- Mg3Zn5Te8 (Cm): DFT (PBEsol) (remark: doubtful: it includes the strain energy of another functional's geometry) ΔE_mix vs. P63mc MgTe and P63mc ZnTe 15.82 meV/atom